First-principles data

Within HSE06, CuO in Pbcm is found to have a HSE06 mean altermagnetic band splitting of 0.016 eV.
Within r²SCAN+rVV10, AgNdRaTe3 in Cmcm is found to have a cell volume per atom of 34.3 Å³ per atom.